First-principles data

When rhombohedral Pd6Se [No. 166] is calculated with SevenNet-0 (machine-learned potential), the formation energy is -0.03 eV per atom.
We ran PBEsol on monoclinic Ge2ZrSnO6 [No. 6] and found that its formation energy is -1.97 eV per atom.